DFT results

crystal & symmetry & system & theory & remark & result \\
\hline
CoAg$_{2}$ & Fm$\bar{3}$m, cubic & - & DFT (PBEsol) & doubtful: the average over energy may be far from the value at the Fermi level itself, and can even change the other way & electronic DOS in a window of about ±0.2 eV centered on the Fermi energy 1.764 states/eV per atom \\
RuTiSn & P6$_{3}$mc, hexagonal & at the lattice parameters of CuTiSn & RPBE & - & electronic DOS in a window of about ±0.2 eV centered on the Fermi energy 0.833 states/eV per atom \\
PtInAl & F-43m & +3.6% biaxial strain in the (001) plane, other dimensions held & DFT-LDA & - & electronic DOS in a window of about ±0.2 eV centered on the Fermi energy 0.397 states/eV per atom; mean Fermi speed 10.55 10⁵ m/s; elastic strain energy 40.31 meV/atom; average in-plane stress (tensile positive) 8.449 GPa \\
CoCuGeSi & Pm & +1.6% uniaxial strain along [010], other dimensions held & DFT (PBE) & - & electronic DOS in a window of about ±0.2 eV centered on the Fermi energy 0.357 states/eV per atom; elastic strain energy 1.876 meV/atom; uniaxial stress (tension positive) 2.394 GPa \\
C40 TaSi$_{2}$ & - & - & PW91 & - & electronic DOS in a window of about ±0.2 eV centered on the Fermi energy 0.363 states/eV per atom \\
Ti$_{2}$GeSi$_{3}$ & C2, monoclinic & (001) plane strained biaxially by -4.5%, remaining dimensions unchanged & DFT (PBE) & - & electronic DOS in a window of about ±0.2 eV centered on the Fermi energy 0.363 states/eV per atom \\
ReSeTe & P-3m1 & - & PBE+D3(BJ) & - & electronic DOS in a window of about ±0.2 eV centered on the Fermi energy 0.759 states/eV per atom; shear modulus (VRH average) 21.95 GPa; E$_{Hill}$ 56.35 GPa; elastic stiffness c11 85.57 GPa; elastic stiffness c12 3.60 GPa; elastic stiffness c13 37.16 GPa \\
Ag3Zn3Sn2 & Pm & +0.5% biaxial strain in the (010) plane & r2SCAN+rVV10 & - & electronic DOS in a window of about ±0.2 eV centered on the Fermi energy 0.280 states/eV per atom \\
Co2Ni & P-3m1 & - & rSCAN & - & electronic DOS in a window of about ±0.2 eV centered on the Fermi energy 0.872 states/eV per atom; mean Fermi speed 3.560 10⁵ m/s; spin polarization near the Fermi level -69.77 %; maximum local spin moment 1.836 μB \\
Ni$_{2}$GeSi & P2$_{1}$/m, monoclinic & at 2.5 gigapascals & DFT (PBE) & - & electronic DOS in a window of about ±0.2 eV centered on the Fermi energy 0.283 states/eV per atom \\
ZrCoGe$_{2}$Si$_{2}$ & R3m, rhombohedral & at the lattice parameters of TiCoGe$_{2}$Si$_{2}$ & PW91 & - & electronic DOS in a window of about ±0.2 eV centered on the Fermi energy 0.286 states/eV per atom \\
Pt$_{3}$Zn$_{3}$Sn$_{2}$ & P$\bar{6}$m2, hexagonal & +1.5% biaxial strain parallel to (0001) & DFT (PBEsol) & doubtful & electronic DOS in a window of about ±0.2 eV centered on the Fermi energy 0.370 states/eV per atom \\